DFT results

According to r2SCAN+D3(BJ)-ATM, a Zr-on-Nb substitution (Zr_Nb) (14-fold site) in Nb4W2Mo3 (P-3m1) (substituted fraction x = 1/16) (remark: doubtful: the average over energy may be far from the value at the Fermi level itself, and can even change the other way) has a DOS within ~0.4 eV of E_F of 0.594 states/eV per atom.
According to rev-vdW-DF2, an Ag-on-Mg substitution (Ag_Mg) in MgRh2Bi4 (R-3m) (substituted fraction x = 1/4) has a DOS within ~0.4 eV of E_F of 0.569 states/eV per atom.
According to optPBE-vdW, Fe3Co4Pt3Ni2 (Pm) has a DOS within ~0.4 eV of E_F of 1.052 states/eV per atom, an electron spin polarization in an energy window around E_F of -54.65 % and a largest atomic spin magnetic moment of 2.776 μB.
According to PBEsol, a neutral interstitial N atom (N_i) in Sc2Ag3 (I4/mmm) (25 atoms per supercell) has a DOS within ~0.4 eV of E_F of 0.640 states/eV per atom.
According to HSE06, TiMo2Si3Ge3 (C2) has a DOS within ~0.4 eV of E_F of 0.223 states/eV per atom and an enthalpy of mixing ΔH_mix from the C222 end members TiMo2Ge6 and TiMo2Si6 of 27.21 meV/atom.
At the HISS level, RhAu2Bi4 (C2/m) shows a DOS within ~0.4 eV of E_F of 0.376 states/eV per atom.
At the HSEsol level, a neutral Sb-site vacancy (V_Sb) (4-fold site) in Ca2Rh4InSb3 (P-4m2) (30 atoms per supercell) shows a DOS within ~0.4 eV of E_F of 0.447 states/eV per atom.
According to HISS+SOC, Fe2Zr3Si4 (C2/m) has a DOS within ~0.4 eV of E_F of 0.287 states/eV per atom.
At the r2SCAN+D3(BJ) level, NbRh2Pt (P4/mmm) shows a DOS within ~0.4 eV of E_F of 0.550 states/eV per atom.
According to r2SCAN, Hf8Al2C3N3 (P-3m1) has a DOS within ~0.4 eV of E_F of 0.241 states/eV per atom.
According to LDA, a neutral native B interstitial (B_i) in UFe2B6 (Immm) (27 atoms per supercell) has a DOS within ~0.4 eV of E_F of 0.791 states/eV per atom, an electron spin polarization in an energy window around E_F of 13.08 %, a net spin magnetic moment per cell of 2.01 μB and a largest atomic spin magnetic moment of 0.841 μB.
According to PBEsol, a Cu-on-Ta substitution (Cu_Ta) (3-fold site) in epsilon-tantalum(III) nitride (P-62m) (substituted fraction x = 1/18) has a DOS within ~0.4 eV of E_F of 0.200 states/eV per atom.
At the r2SCAN level, Hf3TiC4 (C2/m) shows a DOS within ~0.4 eV of E_F of 0.133 states/eV per atom.
At the AM05 level, cubic perovskite strontium nickelate (remark: doubtful) shows a DOS within ~0.4 eV of E_F of 1.107 states/eV per atom and a largest atomic spin magnetic moment of 0.323 μB.
At the HSE12 level, Nb2Si (I4/mcm) shows a DOS within ~0.4 eV of E_F of 0.453 states/eV per atom.
At the r2SCAN level, a neutral B vacancy in La5B2N4O2 (P-1) (26-atom cell) shows a DOS within ~0.4 eV of E_F of 0.192 states/eV per atom.
According to rMS-RPBEl, a neutral Ti-site vacancy (V_Ti) (site 3 of 3) in Zr3Ta2Ti3Si8 (Pm) (32 atoms per supercell) has a DOS within ~0.4 eV of E_F of 0.424 states/eV per atom.
According to r2SCAN+D3(BJ)-ATM, a Na-on-Ag substitution (Na_Ag) in Ti2Ag (I4/mmm) (substituted fraction x = 1/9) has a DOS within ~0.4 eV of E_F of 0.779 states/eV per atom.
At the r2SCAN level, a neutral Rh antisite on the Ga site (Rh_Ga) in MnRh2Ga4 (P4/mmm) (28 atoms per supercell) shows a DOS within ~0.4 eV of E_F of 0.437 states/eV per atom, an electron spin polarization in an energy window around E_F of -5.24 % and a largest atomic spin magnetic moment of 3.619 μB.
According to PBEsol, Li substituting for Mg in MgPtGa3 (I4mm) (20% Li) has a DOS within ~0.4 eV of E_F of 0.365 states/eV per atom.
According to r2SCAN+rVV10, a vanadium-on-Ti substitution in TiTaAlC (P-6m2) (substituted fraction x = 1/8) has a DOS within ~0.4 eV of E_F of 0.334 states/eV per atom.
At the HSE06 level, W3Mo2GeSi9 (Fmm2) shows a DOS within ~0.4 eV of E_F of 0.067 states/eV per atom.
At the HSE06 level, a Pb-on-Ag substitution (Pb_Ag) in Ba2AgO3 (Immm) (20% Pb-doped) (remark: doubtful: the cell isn't fully relaxed) shows a DOS within ~0.4 eV of E_F of 0.003 states/eV per atom.
At the r2SCAN+rVV10 level, CaScNi2Al4 (Amm2) shows a DOS within ~0.4 eV of E_F of 0.456 states/eV per atom.
According to r2SCAN, Ca2Cu3Ga (P63/mmc) has a DOS within ~0.4 eV of E_F of 0.430 states/eV per atom.
According to PBEsol+SOC, GdCuO3 (R-3c) has a DOS within ~0.4 eV of E_F of 0.278 states/eV per atom, a largest atomic spin magnetic moment of 6.743 μB and a largest orbital moment magnitude on any atom of 0.016 μB.
At the BLYP level, a Cr-on-Mn substitution (Cr_Mn) (site 1 of 5) in Mn14FeCo (P4/mmm) (substituted fraction x = 1/28) (remark: doubtful) shows a DOS within ~0.4 eV of E_F of 1.509 states/eV per atom, an electron spin polarization in an energy window around E_F of 3.12 %, a net spin magnetic moment per cell of 2.215 μB and a largest atomic spin magnetic moment of 0.854 μB.
At the PBEsol level, a neutral Si antisite on the Ru site (Si_Ru) (site 3 of 3) in Ti4Ru5Si (P4/mmm) (40 atoms per supercell) shows a DOS within ~0.4 eV of E_F of 0.380 states/eV per atom.
According to PBEsol, a neutral Ru-site vacancy (V_Ru) in SrRuFeGe2 (I-4m2) (25 atoms per supercell) has a DOS within ~0.4 eV of E_F of 0.755 states/eV per atom, an electron spin polarization in an energy window around E_F of -42.93 %, a net spin magnetic moment per cell of 7.107 μB and a largest atomic spin magnetic moment of 1.773 μB.
At the r2SCAN+SOC level, a Pd-on-Au substitution (Pd_Au) in ZrAuGe2 (P4/mmm) (substituted fraction x = 1/8) shows a DOS within ~0.4 eV of E_F of 0.419 states/eV per atom.
At the OFR2 level, La2Ag3Cu (Pmm2) shows a DOS within ~0.4 eV of E_F of 0.746 states/eV per atom.
At the LDA (VWN) level, Pt4SSe5Te2 (P1) shows a DOS within ~0.4 eV of E_F of 0.321 states/eV per atom.